Calculated properties

crystal	case	functional	remark	result
interstitial C near the interface of HfO2/SiO2 on Si(001) (model 2)	0.1 Å into the amorphous SiO2 from interface 3, the second interface of SiO2 with HfO2, bonded to 2 O + 1 Si at charge +2, bonded to 1 Hf + 1 O + 1 Si at charge -1	HSE	one site in one model; a metastable level; includes a wider rearrangement of the stack; not converged with the cell's size; this method missed its lab check	transition level above valence band of Si (+1/0) 0.54 eV; transition level below conduction band of Si (+1/0) 0.58 eV; transition level above valence band of amorphous HfO2 (+1/0) 3.29 eV; transition level below conduction band of amorphous HfO2 (+1/0) 2.27 eV; transition level above valence band of amorphous SiO2 (+1/0) 4.13 eV; transition level below conduction band of amorphous SiO2 (+1/0) 3.34 eV
P on Si's site with added H near the interface of SiO2 on Si(001)	7.8 Å into the Si from interface 1	HSE	one site in one model; a metastable level; the passivant doesn't stay bonded at the defect; this method missed its lab check	transition level above valence band of Si (+2/+1) 0.34 eV; transition level above valence band of Si (+1/0) 0.16 eV